Simulation summary

Q: What does DFT-r2SCAN give for Sr2Cu2IrO5 (P-1, triclinic) (remark: the magnetic order is undecided)?
A: The highest magnetic moment on any atom is 0.47 Bohr magnetons, the magnetization is 0.09 T, the modulus of the electron spin polarization P(EF) is 79 % and the E(lowest non-FM order) − E(FM) is -1 meV per magnetic atom.

Task: estimate the r2SCAN+rVV10 result for V2SiSe5 (P-1) (remark: the magnetic order is undecided).
Answer: highest magnetic moment on any atom 1.93 Bohr magnetons, magnetization 0.00 T, modulus of the electron spin polarization P(EF) 0.00 % and E(lowest non-FM order) − E(FM) -18 meV per magnetic atom

Task: estimate the DFT-r2SCAN result for BaCoN (P4_2/mmc, tetragonal).
Answer: highest magnetic moment on any atom 1.47 Bohr magnetons, magnetization 0.00 T, modulus of the electron spin polarization P(EF) 0.00 % and E(lowest non-FM order) − E(FM) -328.8 meV per magnetic atom

Task: estimate the DFT-r2SCAN result for Sr2Pb2HoCu3O8 (P4/mmm, tetragonal) (remark: 4f moments left out).
Answer: highest magnetic moment on any atom 0.50 Bohr magnetons, magnetization 0.00 T and E(lowest non-FM order) − E(FM) -68 meV per magnetic atom